DFT results

At the r2SCAN+D3(BJ) level, a Ti-for-vanadium substitution in 1T-vanadium(IV) sulfide (1 in 9) shows a density of states within about 0.4 eV of the Fermi level of 0.434 states/eV per atom, a spin polarisation near the Fermi level of 71.30 %, a net spin moment of the cell of 8.092 μB and a largest spin moment on one atom of 1.124 μB.

According to PET-OMat-S (machine-learned potential), K3NiO2 (100) (space group P4_2/mnm) (12.0 Å film) has a surface energy of 0.44 J/m2.

According to GGA-PBEsol, MgZrSn (space group P4/nmm) has an energy of formation of -0.37 eV/atom.

According to PBEsol+DMFT, a neutral missing Mo atom (site 2 of 2) in Mo2Rh3Co3 (space group P-6m2) (24-atom cell) has a largest lasting moment of a d shell in the paramagnet of 0.657 μB and a largest instantaneous moment of a d shell of 1.798 μB.

According to MS-B86bl, a neutral Cd vacancy in ZrCd (space group P4/nmm) (36-atom cell) has a density of states within about 0.4 eV of the Fermi level of 0.731 states/eV per atom.

According to TM, a Cl-for-F substitution (site 1 of 2) in WHg2TlF6 (space group Immm) (1 in 18) has a density of states within about 0.4 eV of the Fermi level of 0.788 states/eV per atom.

According to r²SCAN, neutral antisite Ge on the S sublattice (site 1 of 2) in Ge4S2SeTe (space group R3m) (32-atom cell) has a mean outward shift of the defect site's first shell of neighbours of -0.065 Å and a largest shift of a host atom of 0.125 Å.

At the rev-vdW-DF2 level, the (100) surface of Ga3Al2Sb5 (space group C2) (14.5 Å film) shows an electron affinity of 4.50 eV.

At the HSE level, Li substituting for Na in NaBe4As3 (space group P4/mmm) (1 in 8) shows a computed widest gap near the Fermi level of 0.716 eV and a computed gap between filled and empty levels of 0.716 eV.

At the vdW-DF3-opt1 level, Ti2CuAl4 (11-20) (space group R3m) (7.0 Å film) shows a density of states within about 0.2 eV of the Fermi level of 0.833 states/eV per atom.

At the HSE level, the (110) surface of Rh2NiGe (space group Fm-3m) (4.2 Å film) shows a computed band gap of 0.00 eV.

According to HSE, an Al-for-Zn substitution in CaZnF5 (space group C2/c) (1 in 4) has a density of states within about 0.4 eV of the Fermi level of 0.272 states/eV per atom.